| compound | functional | result |
|---|---|---|
| β-Al<sub>0.75</sub>In<sub>0.25</sub>GaO<sub>3</sub>–β-(Al<sub>0.75</sub>Ga<sub>0.25</sub>)<sub>2</sub>O<sub>3</sub> heterointerface, (−201) orientation, at the in-plane lattice constant of β-AlGaO<sub>3</sub> | a dielectric-dependent hybrid+SOC | electron barrier from the first layer into the second 0.784 eV; theoretical first layer's gap 5.64 eV; theoretical second layer's gap 6.93 eV |
| GaAs–InAlAs (12.5% In) heterointerface, (001) orientation, at the in-plane lattice constant of In<sub>0.0625</sub>Ga<sub>0.9375</sub>As | HSE06+SOC | electron barrier from the first layer into the second 0.205 eV; hole barrier from the first layer into the second 0.465 eV; theoretical first layer's gap 1.24 eV; theoretical second layer's gap 1.91 eV |